Computed values

With SevenNet-0 (machine-learned potential), we obtain for a neutral Zn vacancy in MgZnO2 [R-3m] (32-atom cell, from the pure elements) a defect formation energy of 4.37 eV.

Calculations on Bi2Sb2Se3S3 [Cm, monoclinic] with PET-MAD-S 1.6+D3(BJ) (machine-learned potential) yield a bulk modulus of 38 GPa.

With SCAN, we obtain for a neutral Te monovacancy (site 1 of 5) in a sheet of Ge2Sb4Se3Te5 (28-atom supercell) (remark: doubtful) an ionization energy of 5.63 eV.

With PBEsol, we obtain for SnMn3 [P63/mmc, hexagonal] (remark: doubtful) a density of states within about 0.2 eV of the Fermi level of 0.962 states/eV per atom and a spin polarisation near the Fermi level of 17.77 %.

Calculations on Pt3TeSSe4 [Cm] with GFN1-xTB (tight binding) yield a volume of 19.6 Å³/atom.

Calculations on SnNiTi2 [Ama2, orthorhombic] with PBE yield an energy of formation of -0.26 eV/atom.

Calculations on the Mg4S2SeTe (11-20) surface [P3m1, trigonal] (film 8.4 angstroms in thickness) with HSE06 yield a calculated smallest direct gap of 3.363 eV.

With PBE+D3(BJ), we obtain for a sheet of V2TaAsS6 [Cm] (2 layers) (remark: doubtful) a work function of 3.62 eV.

With LDA, we obtain for TiHfO4 [I-4m2, tetragonal] a volume of 12.3 Å³/atom.

Calculations on PbBaS2 [R-3m, rhombohedral] with rVV10 yield a calculated smallest direct gap of 1.711 eV.

Calculations on a neutral interstitial H atom in rutile MnF2 [P42/mnm, tetragonal] (24-atom supercell) with r2SCAN (remark: doubtful) yield a largest spin moment on one atom of 4.214 μB.

With PBEsol, we obtain for a neutral As vacancy in rock-salt LaAs [Fm-3m] (32-atom cell) a density of states within about 0.4 eV of the Fermi level of 0.300 states/eV per atom.